Calculated properties

Formula & System & Method & Remark & Ni 2p3/2 chemical shift referenced to the substrate's own Ni 2p3/2 line [eV] \\
\hline
clean NiSi(010) (Pnma setting, b the shortest axis) & surface Ni atom (bonded to 4 Si, and to C of the adsorbate; level with the adsorbate-free surface's top heavy atom) beside reacted EtCOOH (split into C3H5O (on Ni and Si) and OH (on Si)), adsorption density 0.89 nm⁻² & RPBE ΔSCF on r2SCAN+rVV10 geometries & its lab check passed, but had no case like this; the thin slab distorts; the surface is metastable, as it has a lower form; other products may be lower & -0.72 \\